DFT results

PET-OMat-S (machine-learned potential) run on Hf2Cu3Ga (R-3m) finished: single-crystal elastic constant C44 = 48.69 GPa, Poisson's ratio (Hill) = 0.305, longitudinal sound velocity vl (polycrystalline) = 4.296 km s⁻¹, isotropic aggregate VS = 2.274 km s⁻¹, θD from the mean sound velocity = 304.7 K
PET-MAD-S 1.6 (machine-learned potential) run on TaIr (P4/mmm) finished: single-crystal elastic constant C44 = 84.53 GPa, Poisson's ratio (Hill) = 0.327, longitudinal sound velocity vl (polycrystalline) = 4.134 km s⁻¹, isotropic aggregate VS = 2.096 km s⁻¹, θD from the mean sound velocity = 277.9 K
PET-OMat-S (machine-learned potential) run on Ga2Al5P4Bi3 (No. 160) finished: single-crystal elastic constant C44 = 25.47 GPa, Poisson's ratio (Hill) = 0.288, longitudinal sound velocity vl (polycrystalline) = 4.326 km s⁻¹, isotropic aggregate VS = 2.361 km s⁻¹, θD from the mean sound velocity = 265.6 K
MACE-MPA-0+D3(BJ) (machine-learned potential) run on Cd2GeSiN4 (I-4) finished: single-crystal elastic constant C44 = 99.00 GPa, Poisson's ratio (Hill) = 0.322, longitudinal sound velocity vl (polycrystalline) = 6.210 km s⁻¹, isotropic aggregate VS = 3.180 km s⁻¹, θD from the mean sound velocity = 457.1 K
MACE-MPA-0 (machine-learned potential) run on Pt5Cr (No. 123) finished: single-crystal elastic constant C44 = 74.59 GPa, Poisson's ratio (Hill) = 0.363, longitudinal sound velocity vl (polycrystalline) = 4.168 km s⁻¹, isotropic aggregate VS = 1.933 km s⁻¹, θD from the mean sound velocity = 262.0 K
PET-MAD-S 1.6 (machine-learned potential) run on Ba2AuCu (P4/mmm) finished: single-crystal elastic constant C44 = 17.71 GPa, Poisson's ratio (Hill) = 0.237, longitudinal sound velocity vl (polycrystalline) = 2.681 km s⁻¹, isotropic aggregate VS = 1.574 km s⁻¹, θD from the mean sound velocity = 165.8 K
MACE-MPA-0 (machine-learned potential) run on La3As2Sb (No. 164) finished: single-crystal elastic constant C44 = 48.58 GPa, Poisson's ratio (Hill) = 0.232, longitudinal sound velocity vl (polycrystalline) = 4.217 km s⁻¹, isotropic aggregate VS = 2.490 km s⁻¹, θD from the mean sound velocity = 259.9 K
HISS run on NaBrCl2 (R-3m) (remark: doubtful: it relaxed to a cell whose proportions differ from the given one's by over 8%) finished: single-crystal elastic constant C44 = 1.91 GPa
SevenNet-l3i5 (machine-learned potential) run on K2PF5 (No. 107) finished: single-crystal elastic constant C44 = 7.65 GPa, Poisson's ratio (Hill) = 0.298, longitudinal sound velocity vl (polycrystalline) = 3.676 km s⁻¹, isotropic aggregate VS = 1.973 km s⁻¹, θD from the mean sound velocity = 252.1 K
PET-MAD-S 1.6 (machine-learned potential) run on Al2Mo3Nb3C4 (No. 156) finished: single-crystal elastic constant C44 = 144.2 GPa, Poisson's ratio (Hill) = 0.245, longitudinal sound velocity vl (polycrystalline) = 7.003 km s⁻¹, isotropic aggregate VS = 4.071 km s⁻¹, θD from the mean sound velocity = 572.1 K
MACE-MPA-0+D3(BJ) (machine-learned potential) run on SnGa2ZnN4 (No. 82) finished: single-crystal elastic constant C44 = 121.7 GPa, Poisson's ratio (Hill) = 0.281, longitudinal sound velocity vl (polycrystalline) = 6.443 km s⁻¹, isotropic aggregate VS = 3.554 km s⁻¹, θD from the mean sound velocity = 508.1 K
MACE-MPA-0 (machine-learned potential) run on Ru2Cu3 (I4/mmm) finished: single-crystal elastic constant C44 = 102.1 GPa, Poisson's ratio (Hill) = 0.355, longitudinal sound velocity vl (polycrystalline) = 5.026 km s⁻¹, isotropic aggregate VS = 2.383 km s⁻¹, θD from the mean sound velocity = 341.7 K